Simulation summary

Formula	Space group	System	Method	Remark	Isotropic ⁹¹Zr hyperfine coupling a [MHz]
monoclinic ZrO2	P21/c	Fe on Zr's site, charge -1, spin 5/2, about C1 symmetry, nucleus: Zr with 7 O at 2.03 to 2.31 Å, 3.83 Å from the atom with the most spin	r²SCAN on HSE06 geometries	hardly checked against measurements for such a metal; the isotropic part is numerically unsure by about 3 MHz; the isotropic part lacks core polarization; in a test radical the isotropic part was over 25% off the all-electron value	-3.38
ordered Hf$_{0.5}$Zr$_{0.5}$O$_{2}$	Pc	substitutional copper on the hafnium site, polar orthorhombic phase, Hf and Zr in alternate (001) planes, charge -2, spin 1/2, about C1 symmetry, nucleus: Zr with 7 O at 2.02 to 2.37 Å, 3.62 Å from the atom with the most spin	PBEsol on HSE06 geometries	hardly checked against measurements for such a metal; the isotropic part is numerically unsure by about 3 MHz; the isotropic part lacks core polarization	-1.92